| crystal | symmetry | method | AFQMC correction to the cohesive energy [eV per atom] |
|---|---|---|---|
| Zn2PN3 | Cc | AFQMC on cohesion (against r2SCAN) | 0.03 |
| Ba1 Cu1 Li3 Te3 | Pmm2 | AFQMC on cohesion (against r2SCAN+rVV10) | -0.13 |
| As1 In1 N4 Zn2 | I-42m | AFQMC on cohesion (against r2SCAN) | 0.08 |
| Cd2 O3 Sr1 | P-3m1 | AFQMC on cohesion (against r2SCAN) | -0.04 |
| Ba1 O3 Po1 | Imma | AFQMC on cohesion (against r2SCAN) | -0.03 |
| rock-salt NaCl | Fm-3m | AFQMC on cohesion (against r2SCAN+rVV10) | 0.01 |
| antiperovskite Mg3SbN | - | AFQMC on cohesion (against r2SCAN) | 0.03 |
| Cs2 S1 | Fm-3m | AFQMC on cohesion (against r2SCAN) | 0.07 |
| Be3 N2 | P63/mmc | AFQMC on cohesion (against r2SCAN) | -0.13 |
| Be1 C1 N2 | Cc | AFQMC on cohesion (against r2SCAN) | -0.10 |
| O2 Sr1 | Immm | AFQMC on cohesion (against r2SCAN) | -0.09 |
| As1 Cs1 K2 | Fm-3m | AFQMC on cohesion (against r2SCAN) | -0.01 |